r²SCAN run on AlBNP in Pmc2₁, C-on-N substitution, 1 of 8 replaced finished: substitution energy = 2.59 eV
r²SCAN run on CuPdHf₆ in C2/m, Cd-on-Cu substitution, 1 of 4 replaced finished: substitution energy = 0.40 eV
HSE06 run on Zn₆AgTi in P4/mmm, Mg-on-Ti substitution, 1 of 4 replaced finished: substitution energy = 0.82 eV
HSE06 run on RhV₇ in I4/mmm, Cr-on-vanadium substitution (next to 1 Rh and 13 V), 1 of 28 replaced (remark: doubtful: it includes the strain energy of another functional's geometry) finished: substitution energy = 0.97 eV
PET-OMat-S (machine-learned potential) run on Sn₂ZnNa₂S₆ in Fdd2, In-on-Sn substitution, 1 of 8 replaced finished: substitution energy = 0.49 eV
r2SCAN+D3(BJ)-ATM run on In5P2AsSb2 in Cm, Si substituting for P, 1 in 6 (remark: doubtful) finished: substitution energy = 1.46 eV
LDA run on CaSi₃ in I4/mmm, Bi-on-Si substitution (site 2 of 2), 1 of 48 replaced (remark: doubtful: it includes the strain energy of another functional's geometry) finished: substitution energy = 0.88 eV
r2SCAN+SOC run on Ga₄InAu₃Ca₂ in P-4m2, Zn-on-In substitution, 1 of 4 replaced (remark: doubtful: it includes the strain energy of another functional's geometry) finished: substitution energy = 0.03 eV
r2SCAN+rVV10 run on In5GaP5As in P3m1, Ge substituting for P (site 4 of 5), 1 in 20 finished: substitution energy = 1.54 eV
r2SCAN+SOC run on Y4CSn2 in I4/mmm, Ga substituting for Sn, 1 in 10 finished: substitution energy = 1.08 eV
PBEsol run on C15 Pt₂Yb, Au-on-Pt substitution, 1 of 16 replaced finished: substitution energy = 0.57 eV
WC run on PtTl₂Cl₄Br₂ in I4/mmm, Sb-on-Pt substitution, 1 of 4 replaced (remark: doubtful: it includes the strain energy of another functional's geometry) finished: substitution energy = -0.54 eV